Computed values

According to rVV10, B₂C₈HgN₈ in P3̄m1 has a bulk modulus of 18 GPa. According to GGA-PBEsol, AlGaLa in C2/m has a density of states within about 0.2 eV of the Fermi level of 0.477 states/eV per atom, a shear modulus (Hill average) of 41.66 GPa, a Young's modulus (Hill average) of 103.8 GPa, a Drude plasma energy (mean over directions) of 2.720 eV, a resistivity times mean free path, ρλ (mean over directions) of 25.90 10⁻¹⁶ Ω m² and a Poisson's ratio (Hill average) of 0.246. At the GGA-PBEsol level, O₈V₂Zn₃ in P1̄ shows a volume of 12 Å³ per atom. According to HSE, As₂MgNaRbZn in Pmm2 has a volume of 26 Å³ per atom. At the rMS-RPBEl level, CsRb₃Te₂ in P4̄m2 shows a volume of 59 Å³ per atom. At the mBEEF level, F₆KRh in R3̄ shows a volume of 16 Å³ per atom. At the MACE-MPA-0 (machine-learned potential) level, CaGa₂Pt₄Sr₃ in C2 shows a shear modulus (Hill average) of 31.32 GPa, a Young's modulus (Hill average) of 80.76 GPa, a highest zone-centre vibration of the computed cell of 179.3 cm⁻¹, an energy of mixing from Ca2Pt2Ga and Sr2Pt2Ga in the Immm structure of 7.063 meV/atom, a Poisson's ratio (Hill average) of 0.289 and a longitudinal speed of sound in a polycrystal of 3.496 km/s. At the HSE06+D3(BJ) level, C₄O₆ in P2₁/c (at 4 GPa) (remark: without LO-TO splitting) shows a highest zone-center phonon frequency of 1961 cm⁻¹. At the PET-OMAD-S (machine-learned potential) level, Ba₂PdRh in R3m (+0.75% uniaxial strain along [1-100]) shows a lowest optical phonon at the zone centre (negative if imaginary) of 46.74 cm⁻¹. According to HSE, HfIr₄Ti₃Y₂ in C222 has a density of states within about 0.2 eV of the Fermi level of 0.734 states/eV per atom. According to GGA-PBEsol, Ag4SnBi in F-43m has a theoretical band gap of 0.0 eV. At the r²SCAN level, C₄CdHgN₄S₄ in I4̄ (-1.5% uniaxial strain along [100]) shows a density of 3.171 g/cm³, a mean distance to the nearest neighbour of 1.475 Å, a shortest distance from N to its first shell of neighbours of 1.166 Å, a longest distance from N to its first shell of neighbours of 1.166 Å and a mean transverse strain of 0.585 %. Experimentally, unstrained C4CdHgN4S4 (I-4) has a density of 3.3 g/cm³ (single crystal, measured density). According to GFN1-xTB (tight binding), As₂In₄PSb in I4̄ (+2% biaxial strain in the (001) plane) has an energy relative to the unstrained cell of 3.015 meV/atom and a mean in-plane stress, positive in tension of 0.823 GPa. At the r²SCAN level, Al2PSb in R3m (at 1 GPa) (remark: without LO-TO splitting) shows a highest zone-center phonon frequency of 443 cm⁻¹. At the HISS level, Sb₂V in I4/mcm shows a lowest optical phonon at the zone centre (negative if imaginary) of 118.5 cm⁻¹. At the r²SCAN level, BrCsF₂ in R3̄m (-0.75% biaxial strain in the (0001) plane) shows an energy relative to the unstrained cell of 0.255 meV/atom and a mean in-plane stress, positive in tension of -0.234 GPa. According to r²SCAN, AsLiNa₂Se₄ in I4̄ has a density of 3.575 g/cm³, a mean distance to the nearest neighbour of 2.545 Å, a lattice constant a of 7.200 Å, a lattice constant c of 7.952 Å and a mean distance from the As site to its 4 nearest neighbours of 2.329 Å. At the GGA-PBEsol level, S₃Te₂Zn₅ in I4̄m2 shows a mean electron effective mass of 0.12 electron masses. According to GGA-PBEsol, CdMg3S2Te2 in Pm (-1.5% biaxial strain in the (001) plane) has an energy relative to the unstrained cell of 3.094 meV/atom and a mean in-plane stress, positive in tension of -1.199 GPa. According to r²SCAN, AgAsCdS₄ in I4̄ has a theoretical band gap of 1.7 eV. According to r²SCAN, CaO₆Sc₂Zr in R3̄ has a density of 3.744 g/cm³, a mean distance to the nearest neighbour of 2.093 Å, a lattice constant a of 5.464 Å, a lattice constant c of 16.33 Å and a mean distance from the Zr site to its 6 nearest neighbours of 2.111 Å. According to SCAN+rVV10, CdCs₂Se₂ in Ibam (remark: doubtful) has a hole mass (harmonic mean over directions) of 1.530 m_e. According to GAM, cubic MgO₂ (-4.5% biaxial strain in the (001) plane) has an energy relative to the unstrained cell of 37.77 meV/atom and a mean in-plane stress, positive in tension of -14.38 GPa. According to GGA-PBEsol, HfN₄TiZr₂ in P3m1 has a volume of 11 Å³ per atom.